Calculated properties

According to ωB97M-V//ωB97X-D3(BJ), the gas-phase dissociative ionization e⁻ + Sn(OEt)4 → Sn(OEt)3 + OEt⁺ (rearranged) + 2 e⁻ (remark: not checked against measurements) has a thermodynamic threshold (T = 0 K) of 9.45 eV.